With r2SCAN+rVV10, we obtain for a substitutional arsenic impurity at the sulfur site in triclinic Ge4Se3S (space group P-1) (ordered phase of the alloy) a nearest-neighbour As–Ge distance, charge state 0 of 2.51 angstrom, a distance of the As atom from the lattice site, charge 0 of 0.27 angstrom, a nearest-neighbour As–Ge distance, charge state -1 of 2.52 angstrom and a distance of the As atom from the lattice site, charge -1 of 0.17 angstrom.